GGA-PBEsol predicts that rhombohedral CsPS2 in #166 has an energy of formation of -0.42 eV per atom.
MACE-MPA-0 (machine-learned potential) gives monoclinic Hg2LiS2Se2Tl in #5 an energy of formation of -0.41 eV per atom.
LDA gives monoclinic Pt3S3Se2Te in #8 an energy of formation of -0.44 eV per atom.
r²SCAN gives rhombohedral Ge3Si5Sn2 in #160 an energy of formation of 0.10 eV per atom.
GGA-PBEsol gives trigonal Mg2S5SeZn4 in #156 an energy of formation of -0.98 eV per atom.
r²SCAN gives MgZn2SeTe2 in P3m1 an energy of formation of -0.78 eV per atom.
r²SCAN predicts that tetragonal LaLuNb2S8 in #82 has an energy of formation of -1.50 eV per atom.
MACE-MPA-0 (machine-learned potential) predicts that tetragonal CuGaNiPd in #119 has an energy of formation of -0.34 eV per atom.
SCAN+rVV10 predicts that rhombohedral C5Ge2Sn in #160 (remark: doubtful: it includes the strain energy of another functional's geometry) has an energy of formation of 1.04 eV per atom.
HSE gives PbZn4Te2Se3 in Cm an energy of formation of -0.64 eV per atom.
GGA-PBEsol gives trigonal Ba2O2SeTeZn2 in #156 an energy of formation of -1.72 eV per atom.
GGA-PBEsol predicts that trigonal Cu3Sc2Zn in #164 has an energy of formation of -0.24 eV per atom.
MACE-MPA-0 (machine-learned potential) gives tetragonal AgO4SbZn in #82 an energy of formation of -1.13 eV per atom.
LDA gives rhombohedral Cl6NaV in #148 (remark: doubtful: it relaxed to a cell whose proportions differ from the given one's by over 8%) an energy of formation of -1.40 eV per atom.
SevenNet-0 (machine-learned potential) gives trigonal HfLuNbO6 in #163 an energy of formation of -3.22 eV per atom.
r²SCAN predicts that PtNi3Al4 in Im-3m has an energy of formation of -0.74 eV per atom.